Calculated properties

r²SCAN+rVV10 gives Br6KRb2Y (space group P4_2/m) a ΔEf of -2.10 eV atom⁻¹.
r2SCAN meta-GGA predicts that Au5KRb (space group R-3m) has a ΔEf of -0.27 eV atom⁻¹.
r2SCAN meta-GGA predicts that AgBiW2O8 (silver bismuth tungstate) (space group I-4) has a ΔEf of -1.87 eV atom⁻¹.
r²SCAN+U gives Ca2MnO6Os (space group P2_1/c) a ΔEf of -2.38 eV atom⁻¹.
r2SCAN meta-GGA gives ZrMn2FeIr4 (space group I4/mmm) a ΔEf of -0.47 eV atom⁻¹.
GGA-PBEsol predicts that BO4W (space group I4_1/amd) has a ΔEf of -2.16 eV atom⁻¹.
r²SCAN+U+rVV10 gives CaMn2O4 (space group P21/m) a ΔEf of -2.45 eV atom⁻¹.
r²SCAN+U predicts that Cs2LiMnO4 (space group Pmn2_1) has a ΔEf of -1.84 eV atom⁻¹.
r2SCAN meta-GGA gives Li6NbO6Tl (space group R-3m) a ΔEf of -2.19 eV atom⁻¹.
r2SCAN meta-GGA predicts that AuC3N3Ni (space group C2/m) has a ΔEf of 0.44 eV atom⁻¹.
r2SCAN meta-GGA predicts that Mg3Sm2Zn (space group R-3m) has a ΔEf of -0.17 eV atom⁻¹.
r²SCAN+rVV10 predicts that BOF (space group P212121) has a ΔEf of -2.76 eV atom⁻¹. In experiments on B3O3F3 (phase not stated), the formation enthalpy is -2454 kJ/mol, or -2.826 eV/atom (298.15 K, solution calorimetry).
r²SCAN+rVV10 predicts that WCl3 (tungsten(III) chloride) (space group R-3) has a ΔEf of -0.98 eV atom⁻¹.
GGA-PBEsol predicts that Ho5In3 (space group Cmmm) has a ΔEf of -0.37 eV atom⁻¹.
r²SCAN+rVV10 predicts that Tl3SbO3 (space group P63mc) has a ΔEf of -0.95 eV atom⁻¹.
r²SCAN+U gives NaNiMoF6 (space group R3) a ΔEf of -2.66 eV atom⁻¹.
r2SCAN meta-GGA predicts that UN2 (uranium dinitride) (space group Fm-3m) has a ΔEf of -1.56 eV atom⁻¹.
r2SCAN meta-GGA predicts that Ag3SbS4 (space group R3c) has a ΔEf of -0.16 eV atom⁻¹.
GGA-PBEsol gives MgGeTeO6 (space group P312) a ΔEf of -1.70 eV atom⁻¹.
r2SCAN meta-GGA gives CsCuTiSe3 (space group Cmc21) a ΔEf of -1.16 eV atom⁻¹.
GGA-PBE gives Rb2ThF6 (space group P-62m) a ΔEf of -3.58 eV atom⁻¹.
r²SCAN+rVV10 predicts that Cs2ZnSi2P4 (space group C222) has a ΔEf of -0.35 eV atom⁻¹.
r²SCAN+D4 gives CCl4OPt2 (space group P-1) a ΔEf of -0.64 eV atom⁻¹.
r2SCAN meta-GGA gives BIr6V2 (space group Fm-3m) a ΔEf of -0.41 eV atom⁻¹.
r2SCAN meta-GGA gives monoclinic vanadium sesquioxide a ΔEf of -2.65 eV atom⁻¹. In the lab, V2O3 (R-3c) shows a formation enthalpy of -1230 kJ/mol (298 K).
r2SCAN meta-GGA predicts that Al13Ni2V3 (space group I4/mmm) has a ΔEf of -0.30 eV atom⁻¹.
r2SCAN meta-GGA gives H4Nb2Zr (space group Fd-3m) a ΔEf of -0.35 eV atom⁻¹.
r2SCAN meta-GGA predicts that FeSi2W2 (space group Immm) has a ΔEf of -0.08 eV atom⁻¹.
r²SCAN+rVV10 gives hydrogen bromide phase III (space group Cmc2_1) a ΔEf of -0.26 eV atom⁻¹.
GGA-PBE gives BC2CrV2 (space group Cmcm) a ΔEf of -0.52 eV atom⁻¹.
GGA-PBE predicts that B2Cr3 (space group P4/mbm) has a ΔEf of -0.43 eV atom⁻¹.
GGA-PBE predicts that CuLaSi (space group P6_3/mmc) has a ΔEf of -0.62 eV atom⁻¹.